LDA predicts that the Hf-Ru-Rh-In compound HfRuRhIn (F-43m) (remark: without LO-TO splitting) has an ω_max(Γ) of 203 cm-1.

PET-OMat-S (machine-learned potential) gives the Au-Al compound Au5Al3 (Cmmm) (remark: doubtful: it relaxed to a cell whose proportions differ from the given one's by over 8%; without LO-TO splitting) an ω_max(Γ) of 276 cm-1.

r2SCAN+D3(BJ) predicts that LuScTe2BrCl (Pmm2) (+3% (001) biaxial strain, out-of-plane dimension fixed) (remark: without LO-TO splitting) has an ω_max(Γ) of 261 cm-1.

PBEsol gives CaIrCoSi2 (I-4m2) (remark: without LO-TO splitting) an ω_max(Γ) of 428 cm-1.

r2SCAN gives Ag2O3 (silver oxide) (Fdd2) (ε_biax = -1% in the (100) plane) (remark: without LO-TO splitting) an ω_max(Γ) of 588 cm-1.

PBEsol gives ScYN2 (scandium yttrium nitride) (P4/nmm) (remark: without LO-TO splitting) an ω_max(Γ) of 607 cm-1.

MACE-MPA-0 (machine-learned potential) predicts that Cu3Ti-type Cu3Sn (ε_biax = -3.6% in the (010) plane) (remark: without LO-TO splitting) has an ω_max(Γ) of 223 cm-1.

PBEsol predicts that La6IrO12 (lanthanum iridium oxide) (R-3) ([0001] axis strained uniaxially by +0.8%) (remark: without LO-TO splitting) has an ω_max(Γ) of 654 cm-1.

SG4 gives Rb3CuI2 (Immm) (+1.5% biaxial strain in the (001) plane, other dimensions held) (remark: without LO-TO splitting) an ω_max(Γ) of 71 cm-1.

PBEsol gives Cu10SnGe (copper tin germanide) (C2/m) (at a pressure of 3 GPa) (remark: without LO-TO splitting) an ω_max(Γ) of 255 cm-1.

PBEsol gives SrTe (P63/mmc) (at 4.5 GPa) (remark: without LO-TO splitting) an ω_max(Γ) of 182 cm-1.

PET-OMAD-S (machine-learned potential) gives In3GaAsPSb2 (Cm) (-1.5% (001) biaxial strain, out-of-plane dimension fixed) (remark: without LO-TO splitting) an ω_max(Γ) of 341 cm-1.